DFT results

## Al₃Sc (scandium trialuminide) (space group Pm3̄m), Brᵢ, minimum-energy Br_Al kick-out configuration, Br adjacent to 9 Al and 4 Sc, Al host atoms displaced from lattice sites, Br delivered from HBr with release of H₂
r²SCAN+rVV10 on rescaled r²SCAN geometries results
remark: not checked against measurements
solution energy (without zero-point energy): 4.63 eV
solution energy (with zero-point energy from r2SCAN): 4.62 eV

## tellurium-doped 2H-MoS₂ (P63/mmc) at a doping concentration of 2.3×10²¹ cm⁻³ (6.25% of S sites), layered bulk, neutral dopants in a periodic supercell, undoped r2SCAN+rVV10 lattice parameters, without SOC
r²SCAN on r²SCAN+rVV10 geometries results
remark: the same calculation in HSE06 missed its lab check; other states lie between the host-like edges
calculated change in the band gap on doping (between the host-like band edges): -0.111 eV